DFT results

Calculations on NaSbSeTe (space group Pmn2_1) with LDA (remark: doubtful) yield a volume of 27.8 Å³/atom.